Compound; Space group; System; lab value; Method; Remark; Result
Pb2STe; R-3m; -; -; LDA; doubtful: it includes the strain energy of another functional's geometry; E_f -0.53 eV per atom
AuZn; R-3m; -; -; WC; -; mean density of states in a window of roughly ±0.4 eV centred on E_F 0.296 states/eV per atom
B19 MgCd; -; -; -; LDA; doubtful; ⟨v_F⟩ 9.299 10⁵ m/s
GeSi3; R3m; -; -; LDA; -; "theoretical maximum gap around the Fermi energy 0.480 eV; theoretical gap between the highest occupied and lowest unoccupied levels 0.480 eV"
Na2CdPb; F-43m; Bi substituting for Cd, 1 in 8; -; r2SCAN; -; "lattice parameter along the a axis 7.434 Å; avg. dopant–NN distance (8 neighbors) 3.345 Å; atomic volume change ΔΩ/Ω_0 2.813 %"
HfZrO4; P21; (001) surface, 5.2 Å film; -; PBEsol; -; electron affinity χ 1.60 eV
Ta₂O₅ (tantalum(V) oxide); Pmmn, #59; (010) surface plane, 6.5 Å film; -; PBEsol; -; surface energy 0.80 J m⁻²
Na₃AgIn₂; Fd3̄m, #227; neutral vacant Na site, 24-atom cell, from the pure elements; -; PBEsol; -; E_f 0.69 eV
MnP-type platinum monogermanide; Pnma, #62; (001) surface plane, 9.1 Å film; -; PBEsol; -; surface energy 1.37 J m⁻²
PtPdSi₂; Pmc2₁, #26; (010) surface plane, 6.1 Å film; -; PBE; -; mean density of states in a window of roughly ±0.2 eV centred on E_F 0.495 states/eV per atom
HfSn₂GeO₈; P2/m, #10; -; -; PBEsol; -; V/N 11.5 Å³ per atom
ZrTiN₂; C2/m, #12; (010) surface plane, 9.3 Å film; -; PET-OMat-S (machine-learned potential); -; surface energy 2.28 J m⁻²
Co₃Cu₂; Immm, #71; (001) surface plane, 12.6 Å film; -; PBE; -; surface energy 1.68 J m⁻²
Sb4Se3Te3; C2/m; (010) surface, 4.2 Å film; -; PBEsol; -; surface energy 0.23 J m⁻²
In₂NP; Pmc2₁, #26; (110) surface plane, 6.6 Å film; -; PBEsol; -; valence band maximum below the vacuum level 5.33 eV
PtSiSe2TeS; Cm; sheet, 1 layer; -; PBE+D3(BJ); -; energy of cleavage 0.50 J m⁻²
zincblende gallium monophosphide; F4̄3m, #216; (110) surface plane, 11.7 Å film; surface energy 1.5 J/m² (single crystal, (110) face, indentation bend fracture); CHGNet 0.3.0 (machine-learned potential); -; surface energy 0.41 J m⁻²
InGa₃Se₄; P3m1, #156; Fe replacing Ga (site 2 of 3), 1 in 12; -; PBE+D3(BJ); doubtful: the moment doesn't fit the electron count, so bands are partly filled on this k-mesh; "total spin magnetic moment of the cell 3.111 μ_B; maximum atom-resolved spin moment 2.767 μ_B"
NbWS₂Se₂; Cm, #8; -; -; PBE+D3(BJ); -; E_f -0.88 eV per atom
Cs₂PtC₂; P3̄m1, #164; (112̄0) surface plane, 5.6 Å film; -; HSE06@PBE; -; theoretical direct gap E_g,dir 1.982 eV
SnSSe; Cm; sheet, 2 layers; -; PBE+D3(BJ); doubtful; valence band maximum below the vacuum level 6.09 eV
matlockite-type PbFBr; -; (100) surface plane, 8.3 Å film; -; PET-MAD-S 1.6 (machine-learned potential); -; surface energy 0.29 J m⁻²
bcc indium metal; -; (111) surface plane, 5.5 Å film; -; PBE; doubtful; mean density of states in a window of roughly ±0.2 eV centred on E_F 0.550 states/eV per atom
Cs₂SnCl₆ (cesium hexachlorostannate(IV)); I4/mmm, #139; -; -; PBE+D3(BJ); -; electron band mass 0.56 m0